DFT results

[AFQMC on cohesion (with the RPA's size correction)] Tl2SrAs2O7 (R-3m): AFQMC atomization energy per atom = 4.29 eV/atom, ratio of the correlation contribution to the total cohesive energy = 48 %
[AFQMC on cohesion (with the RPA's size correction)] BeCN₂ (Pbcm): AFQMC atomization energy per atom = 5.74 eV/atom, ratio of the correlation contribution to the total cohesive energy = 35 %
[AFQMC on cohesion (with the RPA's size correction)] NaLiS (P6₃/mmc): AFQMC atomization energy per atom = 3.28 eV/atom, ratio of the correlation contribution to the total cohesive energy = 31 %
[AFQMC on cohesion (with the RPA's size correction)] BeB₂C₂ (Pmc2₁): AFQMC atomization energy per atom = 6.25 eV/atom, ratio of the correlation contribution to the total cohesive energy = 25 %
[AFQMC on cohesion (with the RPA's size correction)] NaBe₄N₃ (Cmcm): AFQMC atomization energy per atom = 4.77 eV/atom, ratio of the correlation contribution to the total cohesive energy = 31 %
[AFQMC on cohesion (with the RPA's size correction)] AlGeSe (R-3m): AFQMC atomization energy per atom = 4.04 eV/atom, ratio of the correlation contribution to the total cohesive energy = 39 %
[AFQMC on cohesion (with the RPA's size correction)] zincblende GeSi: AFQMC atomization energy per atom = 4.38 eV/atom, ratio of the correlation contribution to the total cohesive energy = 42 %